First-principles data

A Si substitutional on In in Ba₄In₂O (I4₁/amd) (1 out of 8) was studied in HSE06, where its substitution energy equals 0.68 eV.
Within LDA, C substituting for N (site 4 of 6) in TiVW4N6 (Pm) (1 in 12) (remark: doubtful: it includes the strain energy of another functional's geometry) is found to have a substitution energy of 1.47 eV.
A Sn substitutional on Mg (8-fold site) in ordered Mg₀.₆₂₅Zn₀.₃₇₅ (P6₃/mcm) (1 out of 20) was studied in HSE06 (remark: doubtful: it includes the strain energy of another functional's geometry), where its substitution energy equals 0.19 eV.
As substituting for S (site 3 of 3) in TiSnS2Se2 (Cm) (1 in 12) was studied in r²SCAN, where its substitution energy equals 1.61 eV.
Within HSE06, Ir substituting for Rh in Mg3Rh3In (R-3m) (1 in 12) is found to have a substitution energy of 0.60 eV.
Within LDA, a Bi substitutional on Ti in δ′-NTi₂ (1 out of 20) (remark: doubtful: it includes the strain energy of another functional's geometry) is found to have a substitution energy of 5.51 eV.
Within r²SCAN, an In substitutional on Ga in Ga₂La₅Ru₃ (I2₁3) (1 out of 8) is found to have a substitution energy of 0.27 eV.
A Cd substitutional on Cu in BaBiCuSe₃ (P1̄) (1 out of 6) was studied in PBEsol, where its substitution energy equals 0.44 eV.